DFT results

HSE06 gives the Ta-Ga pair (Ta$_\text{Sn}$–Ga$_\text{Sn}$) in rutile tin dioxide (charge +1, spin 1/2, about Cs symmetry, nucleus: Sn with 6 O at 2.05 to 2.09 Å, 4.86 Å from the atom with the most spin, mean of 2 alike) (remark: the isotropic part lacks core polarization) a ¹¹⁹Sn isotropic hyperfine parameter of 12.4 MHz and a ¹¹⁹Sn dipolar hyperfine coupling T (A∥ = a$_{iso}$ + 2T) of -0.62 MHz.